compound & method & work of separation [J m-2] & shortest interatomic distance across the interface [angstrom] & dipole-induced potential shift at the interface [eV] \\
\hline
orthorhombic NdRhO$_3$ (100)/cubic Si (110) & r2SCAN+rVV10 & 3.43 & 1.67 & -1.02 \\